Formula; Space group; System; Theory; Remark; Result
BaAl₂O(BO₃)₂; #155; gap: HSE06, wavelength: 420, thickness: 500; r2SCAN with independent particles and HSE06's gap, where absorption reaches 1 per μm; 0.41 eV above the gap; absorption onset (α = 1 μm⁻¹) 6.79 eV
MgBe₂P₂; #164; -; r2SCAN+rVV10; -; bulk elastic modulus 95 GPa
InAsS₄; #10; -; r2SCAN+rVV10; -; calculated electronic band gap 0.00 eV
ε-Ti2N; P42/mnm; (211) surface; r2SCAN meta-GGA; -; workfunction 3.36 eV